Task: estimate the DFT-PBEsol result for Si-doped anatase TiO₂ (1 Si replacing Ti per 8 f.u.) ((101) film at -2% biaxial strain, space group Cm, the ideal anatase cell's axes, single domain at 0 K and fixed strain) (remark: the same calculation in r2SCAN+rVV10 missed its lab check; r2SCAN+rVV10 missed a lab check of how strain shifts anatase's soft mode).
Answer: out-of-plane ΔP at 1 MV/cm (softer polarity) 3.98 μC cm⁻² and ESD (1 MV/cm, field normal to film, softer sense) 1.99 J/cm³

Task: estimate the r2SCAN+rVV10 with PBEsol's Born charges and ε∞ result for perovskite SrTiO3 with 1 Zr for Ti in 4 formula units ((001) film at 0% biaxial strain, space group P1, pseudocubic axes a ≤ b, single domain at 0 K and fixed strain) (remark: this method missed its lab check; for one orientation of the dopants; the cell is polar, so this may be a frozen ferroelectric's response; r2SCAN+rVV10 missed a lab check of how strain shifts anatase's soft mode; omits the quantum motion that keeps real SrTiO3 non-polar).
Answer: out-of-plane ΔP at 1 MV/cm (softer polarity) 4.90 μC cm⁻² and ESD (1 MV/cm, field normal to film, softer sense) 2.59 J/cm³

Q: What does DFT-PBEsol give for Al-doped rutile TiO₂ with 2 Al replacing Ti and 1 O vacancy per 8 formula units (most stable of the arrangements considered, (100) epilayer, +2% equibiaxial strain, symmetry P1, directions of the ideal rutile lattice, one domain at 0 K, strain held constant) (remark: the same calculation in r2SCAN+rVV10 missed its lab check; the cell is polar, so this may be a frozen ferroelectric's response; r2SCAN+rVV10 missed a lab check of how strain shifts anatase's soft mode; undoped rutile TiO2 comes out much too soft)?
A: The out-of-plane ΔP at 1 MV/cm (softer polarity) is 2.47 μC cm⁻² and the ESD (1 MV/cm, field normal to film, softer sense) is 1.24 J/cm³.

Q: What does r2SCAN+rVV10 with PBEsol's Born charges and ε∞ give for (Al + F)-doped rutile TiO₂ (8-f.u. cell, 1 Ti replaced with Al, 1 O replaced with F) ((110)-oriented film constrained to the RuO₂ lattice, most stable arrangement tested, Cm phase, ideal rutile frame with a ≤ b, single-domain state at fixed strain and 0 K) (remark: this method missed its lab check; seems to include a switch that may be irreversible; the cell is polar, so this may be a frozen ferroelectric's response; r2SCAN+rVV10 missed a lab check of how strain shifts anatase's soft mode; undoped rutile TiO2 comes out much too soft)?
A: The out-of-plane ΔP at 1 MV/cm (softer polarity) is 17.05 μC cm⁻² and the ESD (1 MV/cm, field normal to film, softer sense) is 7.75 J/cm³.

Task: estimate the DFT-PBEsol result for (Al + F)-doped rutile TiO₂ (8-f.u. cell, 1 Ti replaced with Al, 1 O replaced with F) (lowest-energy config. found, film: (110), biaxial strain: +2%, SG P1, axes: ideal rutile with a ≤ b, single domain, const. strain, T = 0 K) (remark: the same calculation in r2SCAN+rVV10 missed its lab check; the cell is polar, so this may be a frozen ferroelectric's response; r2SCAN+rVV10 missed a lab check of how strain shifts anatase's soft mode; undoped rutile TiO2 comes out much too soft).
Answer: out-of-plane ΔP at 1 MV/cm (softer polarity) 9.05 μC cm⁻² and ESD (1 MV/cm, field normal to film, softer sense) 4.86 J/cm³

Q: What does r2SCAN+rVV10 with PBEsol's Born charges and ε∞ give for rock-salt-structured MgO with Mg-site Be substitution (1 in 16 f.u.) ((111) epilayer, in-plane strain 0%, space group R3m, pseudocubic a ≤ b ≤ c, monodomain, strain clamped, T = 0 K) (remark: not checked against measurements; r2SCAN+rVV10 missed a lab check of how strain shifts anatase's soft mode; r2SCAN+rVV10 misses the rise in permittivity seen in real (Be,Mg)O films)?
A: The out-of-plane ΔP at 1 MV/cm (softer polarity) is 0.77 μC cm⁻² and the ESD (1 MV/cm, field normal to film, softer sense) is 0.39 J/cm³.

Task: estimate the DFT (LDA) result for perovskite BaTiO3 ((001) film at -3% biaxial strain, space group P4mm, pseudocubic axes a ≤ b, single domain at 0 K and fixed strain) (remark: the same calculation in r2SCAN+rVV10 missed its lab check; the cell is polar, so this may be a frozen ferroelectric's response; r2SCAN+rVV10 missed a lab check of how strain shifts anatase's soft mode).
Answer: out-of-plane ΔP at 1 MV/cm (softer polarity) 1.86 μC cm⁻² and ESD (1 MV/cm, field normal to film, softer sense) 0.92 J/cm³

Task: estimate the DFT-PBEsol result for SrTiO₃ perovskite ((111) film at 0% biaxial strain, space group Cc, pseudocubic axes a ≤ b ≤ c, single domain at 0 K and fixed strain) (remark: the same calculation in r2SCAN+rVV10 missed its lab check; functionals disagree on whether it's polar; seems to include a switch that may be irreversible; the cell is polar, so this may be a frozen ferroelectric's response; its symmetry isn't settled; r2SCAN+rVV10 missed a lab check of how strain shifts anatase's soft mode; omits the quantum motion that keeps real SrTiO3 non-polar).
Answer: out-of-plane ΔP at 1 MV/cm (softer polarity) 50.90 μC cm⁻² and ESD (1 MV/cm, field normal to film, softer sense) 4.10 J/cm³